Simulation summary

LDA run on Ni4CoMnMg2N2 in I4/mmm (remark: not the ground state) finished: DOS within ~0.4 eV of EF = 0.792 states/eV per atom, near-EF spin polarization = -13.00 %